Computed values

| formula | case | theory | remark | energy of the heaped or upright form less the flat-lying form [eV] |
|---|---|---|---|---|
| Sn_6 on bare Si(100)-p(2×2) featuring buckled surface dimers, no passivation | unreacted with the surface | r2SCAN+rVV10 | this method missed its lab check; a larger cell may hold a lower, longer shape; the flat form isn't level | 0.52 |